bare W(110) surface, reaction Mo(NMe2)4 → C8H23MoN4* + H* (by C-H scission; Mo(NMe2)4 = tetrakis(dimethylamido)molybdenum) at a full inhibitor layer of butanethiol (bound by BuSH → C4H9* + S* + ½ H2; 2.7 per nm²), less one molecule per cell,, surface cell area 1.48 nm², p = 10 Pa by transition-state theory on optB88-vdW//r²SCAN+rVV10 (remark: not checked against measurements; an unconfirmed saddle; with estimated vibrations) -> base-10 logarithm of the reverse rate coefficient in s⁻¹ at 250 °C 4.9, log10 of the reaction probability at 250 °C -3.7